DFT results

Calculations on NbCoGa2 [#123] with HSE12s yield a theoretical E_gap of 0.00 eV. With PBEsol+DMFT, we obtain for Hf3TiCN3 [Immm] a theoretical E_gap of 0.00 eV. With HSE06, we obtain for ZnIn2TiO6 [#146] ([0001] axis strained uniaxially by -1.5%) a theoretical E_gap of 4.00 eV. With HSE06, we obtain for LaYCu2Al6 [#38] a theoretical E_gap of 0.00 eV. With r²SCAN+rVV10, we obtain for FeCuC5N6O [I4mm] (+2.4% biaxial strain in the (001) plane) a theoretical E_gap of 1.48 eV. With PBEsol, we obtain for TiNb2Co6Ga3 [Immm] a theoretical E_gap of 0.00 eV. With B3PW91, we obtain for Ga6P2As3Sb [#115] ((001) plane strained biaxially by +2%) a theoretical E_gap of 1.45 eV. With B3PW91, we obtain for Mg2Cd4S3Se3 [#156] (at a pressure of 1.5 GPa) a theoretical E_gap of 2.46 eV.